Simulation summary

crystal	space group	case	observed	method	result
monoclinic MgGeN2	P21/c	+1% biaxial strain in the (010) plane	unstrained MgGeN2 (Pna21): density 4.41 g/cm³ (X-ray density, X-ray powder diffraction)	GGA-PBEsol	lattice constant a 5.594 Å; lattice constant b 6.454 Å; lattice constant c 5.597 Å; density 4.110 g/cm³; mean distance to the nearest neighbour 1.920 Å; shortest distance from N to its first shell of neighbours 1.883 Å
ZrTiO4	P21/m	-	ZrTiO4 (orthorhombic, Pbcn): density 5.15 g/cm³ (theoretical density from unit cell)	GGA-PBEsol	lattice constant a 6.173 Å; lattice constant b 3.621 Å; lattice constant c 6.687 Å; density 4.951 g/cm³; mean distance to the nearest neighbour 1.903 Å; β of the conventional cell 114.3 °
hexagonal ordered GaTe0.5S0.5	P-6m2	-	-	PBE+D3(BJ)	lattice constant a 3.849 Å; lattice constant c 16.00 Å; density 4.837 g/cm³; mean distance to the nearest neighbour 2.472 Å; shortest distance from S to its first shell of neighbours 2.421 Å; longest distance from S to its first shell of neighbours 2.421 Å
trigonal ordered In0.5Ga0.5N	P3m1	-	-	GGA-PBEsol	lattice constant a 3.354 Å; lattice constant c 5.500 Å; density 6.587 g/cm³; mean distance to the nearest neighbour 1.993 Å; shortest distance from Ga to its first shell of neighbours 1.923 Å; longest distance from Ga to its first shell of neighbours 2.024 Å
orthorhombic ordered CoSi0.5Ge0.5	Pmc21	-0.8% uniaxial strain along [100]	-	GGA-PBE	lattice constant a 3.021 Å; lattice constant b 6.098 Å; lattice constant c 5.386 Å; density 7.316 g/cm³; mean distance to the nearest neighbour 2.310 Å; shortest distance from Ge to its first shell of neighbours 2.334 Å
GaAl2N3	Cm	Cm order with 44% unlike pairs	-	GGA-PBEsol	lattice constant a 11.48 Å; lattice constant b 3.135 Å; lattice constant c 7.421 Å; density 4.260 g/cm³; mean distance to the nearest neighbour 1.901 Å; β of the conventional cell 104.8 °
orthorhombic CoRuMo2Si2	Pmmm	-1.2% biaxial strain in the (001) plane	-	GGA-PBE	lattice constant a 3.796 Å; lattice constant b 4.071 Å; lattice constant c 5.931 Å; density 7.393 g/cm³; mean distance to the nearest neighbour 2.418 Å; shortest distance from Si to its first shell of neighbours 2.376 Å
rhombohedral SnCo4P10	R3m	-	-	GGA-PBE	lattice constant a 6.969 Å; lattice constant c 17.45 Å
monoclinic Bi2In2Ni3	C2/m	+1.5% biaxial strain in the (100) plane	-	r2SCAN meta-GGA	lattice constant a 12.66 Å; lattice constant b 4.195 Å; lattice constant c 5.552 Å; density 9.851 g/cm³; mean distance to the nearest neighbour 2.622 Å; shortest distance from Bi to its first shell of neighbours 2.630 Å
rhombohedral Al7Ga6Co13	R-3	-	-	GGA-PBE	lattice constant a 14.85 Å; lattice constant c 4.986 Å
orthorhombic In8CuAg3	C222	-4.5% biaxial strain in the (001) plane	-	r2SCAN meta-GGA	lattice constant a 5.285 Å; lattice constant b 9.249 Å; lattice constant c 10.04 Å; density 8.833 g/cm³; mean distance to the nearest neighbour 2.796 Å; shortest distance from In to its first shell of neighbours 2.821 Å
trigonal ordered Sn0.25Si1.25Ge0.5C	P3m1	-	-	GGA-PBEsol	lattice constant a 3.348 Å; lattice constant c 17.60 Å; density 4.399 g/cm³; mean distance to the nearest neighbour 2.030 Å
orthorhombic WTaO4	Cmmm	-	-	GGA-PBE	lattice constant a 7.054 Å; lattice constant b 7.098 Å; lattice constant c 2.789 Å; density 10.20 g/cm³; mean distance to the nearest neighbour 2.011 Å; shortest distance from Ta to its first shell of neighbours 2.033 Å
orthorhombic ordered Hf0.5Ti0.5O2	Pmmn	at 8 GPa	Hf0.5Ti0.5O2 (Pbcn) at ambient pressure: density 7.21 g/cm³	GGA-PBEsol	lattice constant a 3.420 Å; lattice constant b 3.450 Å; lattice constant c 10.02 Å; density 8.157 g/cm³; mean distance to the nearest neighbour 1.970 Å; shortest distance from O to its first shell of neighbours 1.933 Å
rhombohedral Mo2Si5C7	R3m	+1% biaxial strain in the (0001) plane	-	GGA-PBEsol	lattice constant a 3.122 Å; lattice constant c 55.37 Å; density 4.437 g/cm³; mean distance to the nearest neighbour 1.918 Å; shortest distance from Si to its first shell of neighbours 1.889 Å; longest distance from Si to its first shell of neighbours 1.915 Å
trigonal Al2CuAg	P3m1	-	-	GGA-PBEsol	lattice constant a 2.852 Å; lattice constant c 8.505 Å; density 6.246 g/cm³; mean distance to the nearest neighbour 2.625 Å